First-principles data

When Zr5As2Te4 (R-3m, rhombohedral) is calculated with r2SCAN+rVV10, the mean Zr Bader volume is 15.3 Å3, the mean As Bader volume is 26.1 Å3 and the mean Te Bader volume is 34.9 Å3.

We ran r2SCAN on CrCoIr6 (P4/mmm, tetragonal) and found that its mean Cr Bader volume is 8.7 Å3, its mean Co Bader volume is 9.3 Å3 and its mean Ir Bader volume is 15.2 Å3.

We ran r2SCAN on PtInGa (Pnma, orthorhombic) and found that its mean Pt Bader volume is 24.8 Å3, its mean In Bader volume is 18.8 Å3 and its mean Ga Bader volume is 15.5 Å3.

We ran r2SCAN on La2CoCu3Ge4 (P-4m2, tetragonal) and found that its mean La Bader volume is 21.3 Å3, its mean Co Bader volume is 14.8 Å3, its mean Cu Bader volume is 14.8 Å3 and its mean Ge Bader volume is 19.5 Å3.

When AuGeSiP3 (Cm, monoclinic) is calculated with r2SCAN, the mean Au Bader volume is 23.9 Å3, the mean Ge Bader volume is 16.5 Å3, the mean Si Bader volume is 9.5 Å3 and the mean P Bader volume is 23.0 Å3.

When Ba5In9 (Cmcm, orthorhombic) is calculated with r2SCAN, the mean Ba Bader volume is 31.1 Å3 and the mean In Bader volume is 35.4 Å3.

We ran r2SCAN on VNi2Pt (I4/mmm, tetragonal) and found that its mean V Bader volume is 9.1 Å3, its mean Ni Bader volume is 11.2 Å3 and its mean Pt Bader volume is 17.6 Å3.

When CsBS3O11 (P21/c, monoclinic) is calculated with r2SCAN, the mean Cs Bader volume is 37.3 Å3, the mean B Bader volume is 1.1 Å3, the mean S Bader volume is 3.8 Å3 and the mean O Bader volume is 16.8 Å3.

When Y2AlGe (Amm2, orthorhombic) is calculated with r2SCAN, the mean Y Bader volume is 18.0 Å3, the mean Al Bader volume is 25.4 Å3 and the mean Ge Bader volume is 33.8 Å3.

We ran r2SCAN+rVV10 on KTlHfTe3 (P21/m, monoclinic) and found that its mean K Bader volume is 22.5 Å3, its mean Tl Bader volume is 31.1 Å3, its mean Hf Bader volume is 15.5 Å3 and its mean Te Bader volume is 44.1 Å3.

We ran r2SCAN on Ba3Mg2Ag2Au4 (P-3m1, trigonal) and found that its mean Ba Bader volume is 28.0 Å3, its mean Mg Bader volume is 10.3 Å3, its mean Ag Bader volume is 26.1 Å3 and its mean Au Bader volume is 39.9 Å3.

When Ca2HfS4 (Cmmm, orthorhombic) is calculated with r2SCAN, the mean Ca Bader volume is 13.2 Å3, the mean Hf Bader volume is 12.4 Å3 and the mean S Bader volume is 33.0 Å3.